Computed values

Calculations on a shorted FeCAP made of (001)-oriented Pca21 Hf0.5Zr0.5O2 and W(110) electrodes (8 cation planes thick, ordered alloy, bcc W strained to fit the film, abrupt single-domain model, polarization counted from cubic fluorite, with Ti in place of the metal of the electrode's first plane at its top interface, at the bottom electrode) with PBEsol with a finer k-mesh on r2SCAN+rVV10 geometries (remark: the same calculation in r2SCAN+rVV10 missed its lab check; a band edge is near the Fermi level in r2SCAN+rVV10, so carriers may spill into the film; electrons in the film probably pin an interface's barrier; includes any change in the interface's bonding) yield a ΔφBn on switching P from pointing toward the electrode to pointing away from it of -0.61 eV.
With RPBE on r2SCAN+rVV10 geometries, we obtain for a short-circuited Ru(0001)/wurtzite Al0.67Sc0.33N(0001)/Ru(0001) capacitor (8 cation planes thick, ordered alloy with zigzag chains of the rarer cation, hcp Ru strained to fit the film, abrupt single-domain model, with 1/3 N removed for each outermost cation at its top interface, at the bottom electrode) (remark: the same calculation in r2SCAN+rVV10 missed its lab check; includes any change in the interface's bonding) a ΔφBn on switching P from pointing toward the electrode to pointing away from it of -0.37 eV.